Calculated properties

Q: What does PBEsol + harmonic transition-state theory on rescaled r²SCAN geometries and vibrations give for diffusion of interstitial He in orthorhombic molybdenum nitride MoN (space group Pnma) (∥ [010], fastest axis) (remark: not checked against measurements; most of the impurity would be trapped at vacancies, so a measured diffusivity would be lower)?
A: The log10 of the diffusivity in m²/s (100 °C) is -21.9, the log10 of the diffusivity in m²/s (400 °C) is -15.0, the log10 of the diffusivity in m²/s (800 °C) is -11.8, the activation energy of diffusion (Arrhenius slope at 400 °C) is 1.14 eV and the log10 of the diffusion prefactor D0 in m²/s (400 °C) is -6.4.

Task: estimate the DFT-PBEsol result for chromium-doped GaN, rocksalt phase, doping level 25% of cation sites (relaxed lattice parameters and positions (zero stress), one Ga₃₆Cr₁₂N₄₈ SQS, no configurational averaging) (remark: the same calculation in r2SCAN+rVV10 missed its lab check; a structure has almost no gap, so the k-mesh may be too coarse; an electronic state is unsure).
Answer: energy relative to the wurtzite phase 420.4 meV per formula unit

Task: estimate the DD-r²SCAN result for Te at a substitutional site complexed with Te at a substitutional site in diamond cubic Si (space group Fd-3m) (N↑ − N↓ equivalent to 0 μB at q = +2 and 1 μB at q = +1) (remark: it has rearranged away from the named sites; such values missed their lab check).
Answer: emission width at 0 K (electron capture at charge +2) 0.05 eV and emission width at 0 K (hole capture at charge +1) 0.06 eV

Task: estimate the r²SCAN+rVV10//rev-vdW-DF2 result for dissociation of adsorbed Rh(hfac)(CO)₂ into adsorbed Rh(hfac)(CO) and adsorbed CO on Rh(111) carrying 23.5 preadsorbed B atoms per nm² (1.57 nm² cell, hfac: hexafluoroacetylacetonate) (remark: the same calculation in rev-vdW-DF2 missed its lab check on clean surfaces' barriers; the layer has a lower arrangement that the search missed; the barrier may be too high, as the path starts above the reactants' lowest state; the surface itself rearranges; the search may have missed a lower arrangement of the layer; the slab's lower magnetic state isn't used).
Answer: energy of the transition state relative to the gas-phase reactant -3.14 eV and energy of the transition state less that on the clean surface, both relative to the gas 0.68 eV

Task: estimate the DFT-r2SCAN result for substitutional Se on the As site complexed with substitutional C on the As site in zinc-blende GaAs (space group F-43m) (charge 0, Cs symmetry, local vibrational mode: the 3rd highest of 3, mainly a stretch of Ga-C).
Answer: isotope shift of the harmonic wavenumber (¹³C in place of ¹²C at the defect's C) -20.1 cm-1

Q: What does RPBE on r²SCAN geometries give for interstitially incorporated V in amorphous Ta₄₀W₃₅Si₂₅ (inserted into the largest voids, then relaxed, average over sites) (remark: the same calculation in r2SCAN missed its lab check; a learned potential made the glass; other atoms move most in some hops; the glass settled further at some sites; single hops understate the barrier to diffusion)?
A: The barrier of the easiest single hop is 1.20 eV and the solution energy at the easiest hop's saddle (against bulk V) is 1.77 eV.

Q: What does RPBE//rev-vdW-DF2 give for the reaction Al(iPr-amd)I2* → AlI2* + iPr-amd* on Al/Cu-terminated θ-CuAl2(101) (iPr-amd: N,N'-diisopropylacetamidinate) (remark: this method puts whole depositions too far uphill)?
A: The reaction energy (each species adsorbed separately) is 0.00 eV.

Task: estimate the DFT-PBEsol result for silicon diffusing through bulk ruthenium (remark: the same calculation in r2SCAN missed its lab check).
Answer: migration barrier of the pair of substitutional Si and a vacancy on Ru sites 1.89 eV

Task: estimate the DFT-r2SCAN result for an O atom (bonded to 3 Ga at 1.89 to 1.92 Å) in amorphous ternary oxide containing gallium and zinc in a mole ratio of 1 to 1 (pristine, quenched model 3) (remark: such values missed their lab check; a learned potential made the glass).
Answer: quadrupole coupling C_Q of ¹⁷O 5.83 MHz and field-gradient asymmetry η 0.30

Q: What does DFT-r2SCAN give for Al–Gd co-doped polar o-phase Hf₀.₅Zr₀.₅O₂ (Pca2_1) with Al on 3.12% and Gd on 3.12% of cation sites, compensated by vacancies on 1.56% of O sites (0 GPa, one Hf₁₅Zr₁₅AlGdO₆₃ quasirandom supercell, spatially uniform +P to −P switching, tetragonal pathway) (remark: the same calculation in r2SCAN+rVV10 missed its lab check; real films switch at far lower fields)?
A: The intrinsic coercive field from the path's steepest slope (forward) is 9.2 MV/cm and the intrinsic coercive field from the path's steepest slope (backward) is 7.8 MV/cm.

Q: What does ωB97M-V//ωB97X-D3(BJ) give for the gas-phase ligand exchange NiCp(NO) + AlCl3 → NiCl(NO) + AlCpCl2 (remark: not checked against measurements; spin-contaminated)?
A: The reaction enthalpy at 298 K is 86.9 kJ/mol, the Gibbs energy of reaction at 100 °C and 1 bar is 77.4 kJ/mol, the Gibbs energy of reaction at 200 °C and 1 bar is 75.1 kJ/mol, the Gibbs energy of reaction at 300 °C and 1 bar is 72.8 kJ/mol and the Gibbs energy of reaction at 400 °C and 1 bar is 70.5 kJ/mol.

Task: estimate the DFT-r2SCAN result for an In atom (bonded to 5 O; 3.99 Å from the defect) at interstitial H (charge -1; as H on metal; nearest metals In at 2.0 Å, In at 2.0 Å, Zn at 2.6 Å, Zn at 3.0 Å and Ga at 3.2 Å) in amorphous In-Ga-Zn oxide (In:Ga:Zn = 5:1:3) (remark: such values missed their lab check, which had only other elements; a learned potential made the glass; usually not the lowest form at this charge; the sign means little, as η is near 1).
Answer: quadrupole coupling C_Q of ¹¹⁵In 109 MHz and field-gradient asymmetry η 0.97

Q: What does HSE06-D3(BJ)//r²SCAN+rVV10 with a CCSD(T) cluster correction give for the reaction N-H* + SiMe(OMe)3 → N-SiMe(OMe)2* + MeOH (first ligand exchange) on β-phase Si₃N₄(0001) at coverages of 6.0 NH₂ nm⁻² and 6.0 NH nm⁻² (simulation cell of area 1.50 nm²) (remark: r2SCAN+rVV10 missed its lab check on barriers; a higher saddle may lie on the way)?
A: The activation barrier (from the adsorbed state) is 1.28 eV, the transition-state energy (relative to the separated reactants) is 0.59 eV, the reverse barrier (from the adsorbed products) is 0.84 eV and the overall barrier (largest rise from any state to a later one, desorption included) is 1.28 eV.

Task: estimate the r²SCAN+rVV10//rev-vdW-DF2 result for the reaction Ni(CH2CHCH2)(Cp)* → Ni(Cp)* + CH2CHCH2* on Al/Ni-terminated NiAl(110) precovered with 22.4 Ni per nm² (A = 0.94 nm²) (remark: the same calculation in rev-vdW-DF2 missed its lab check on clean surfaces' barriers; the surface itself rearranges; may include the slab's own magnetism; the layer rearranges into a higher form than its reference, and a lower one may exist; only an estimate, as no saddle converged).
Answer: energy of the transition state relative to the gas-phase reactant -3.16 eV

Q: What does r²SCAN-D4//ωB97X-D3(BJ) give for the gas-phase reaction MoF₆ + CH₃SH → Mo(CH₃S)F₅ + HF (remark: the same calculation in ωB97M-V missed its lab check on activation energies)?
A: The activation enthalpy at 298 K (from separated reactants, singlet path) is 46.3 kJ/mol.

Task: estimate the HSE06 ΔSCF on r²SCAN+rVV10 geometries result for a C atom (in C2H5; bonded to 2 H and C, and to Zn of the surface) of reacted AlEt3 (split into C4H10Al (on O) and C2H5 (on Zn)) on hydroxyl-covered wurtzite-type ZnO(0001) bearing 5.6 bridge-bonded OH groups per square nanometer (adsorbed at an areal density of 0.92/nm²) (remark: its lab check passed, but had no case like this; the slab has an unscreened polarization field; the slab's own field lowers the top's lines by roughly 0.2 eV against the substrate's; other products may be lower).
Answer: core-level C 1s binding energy (from the vacuum level of the adsorbate-free surface, calibrated to one measured line) 286.43 eV

Task: estimate the DFT-HSE06 result for interstitial F in amorphous In-Ga-Zn oxide (In:Ga:Zn = 1:4:1) (mean over 3 sites with 2 Ga around the defect's anion, Fermi level at the conduction band minimum, against ½F2) (remark: a learned potential made the glass; not checked against measurements).
Answer: formation energy (charge -1) -3.28 eV

Task: estimate the r²SCAN+rVV10 result for P on N's site beside a vacancy of N in free-standing monolayer h-BN (remark: such values missed their lab check).
Answer: transition level above valence band (+1/0) 1.17 eV, transition level relative to the vacuum level (+1/0) -4.88 eV, transition level above valence band (0/-1) 3.48 eV and transition level relative to the vacuum level (0/-1) -2.56 eV

Q: What does DFT-HSE06 give for Si on As's site with added H near the interface of Al2O3 on As-terminated In0.5Ga0.5As(001) (3.8 Å beneath the top (001) surface of In₀.₅Ga₀.₅As, As-terminated, in contact with Al₂O₃, interface 1) (remark: one site in one model; not checked against measurements)?
A: The binding energy (positive if bound) relative to a free H atom (Fermi level at the VBM of In0.5Ga0.5As) is 2.61 eV, the binding energy (positive if bound) relative to a free H atom (Fermi level at mid-gap of In0.5Ga0.5As) is 2.35 eV and the binding energy (positive if bound) relative to a free H atom (Fermi level at the CBM of In0.5Ga0.5As) is 2.09 eV.

Task: estimate the DFT-r2SCAN result for an O atom (neighbours Ga at 1.80 Å (which has 4 O), Zn at 1.91 Å (5 O), Zn at 1.92 Å (4 O)) in amorphous In-Ga-Zn-O (In:Ga:Zn = 3:2:1) (pristine, quenched model 5) (remark: not checked against measurements; a learned potential made the glass).
Answer: initial-state O 1s binding-energy shift (relative to its element's mean in the defect-free film) -0.20 eV

Q: What does DFT-r2SCAN give for Mo at the coincidence interface of Ir(111) with Ti-terminated TiN(111) (one solute atom per 1.02 nm², matched at 16:13 surface cells, rotated by 13.9°, TiN strained by 0.8% and 0.8%) (remark: this method missed its lab check; an idealized interface, with no sites tried inside the TiN; the conductor would break within itself first)?
A: The Rice-Wang change in the work of separation per solute atom (negative if embrittling) (solute on the Ir fracture surface) is -0.48 eV and the change in the work of separation per area (solute on the Ir fracture surface) is -0.08 J/m².

Task: estimate the ωB97M-V/C-PCM//B3LYP-D4 result for the hydrolysis of the Si–O bond of Si(CH₃)(OH)₂-OSiH₃ (a low-k organosilicate cluster model) in aqueous solution (1 further explicit water, in pure water, an alternative to the lowest path found, associative path) (remark: this method missed its lab check).
Answer: Gibbs energy barrier at 25 °C (largest rise from the reactants or any minimum reached first) 131.7 kJ/mol

Task: estimate the B3LYP-D4/C-PCM with no outer waters result for aqueous [Nb(O2)3(H2O)2]⁻ (roughly dodecahedral, singlet, ligand bound by 6 O; ligand, in any protonation state: peroxide).
Answer: highest harmonic wavenumber 3827 cm-1

Q: What does PBEsol + harmonic transition-state theory on rescaled r²SCAN geometries and vibrations give for diffusion of interstitial I in cubic IrAl intermetallic (space group Pm-3m) (p(HI) = p(H₂) = 1 bar, assuming a dilute solution and no compound formation) (remark: not checked against measurements; the real crystal is probably full of vacancies, unlike this ideal one; the small cell strains the interstitial, raising its energy; the small cell strains the saddle, raising its energy)?
A: The log10 of the permeability in atoms/(m s) (100 °C) is -177.5, the log10 of the permeability in atoms/(m s) (400 °C) is -90.9 and the log10 of the permeability in atoms/(m s) (800 °C) is -50.6.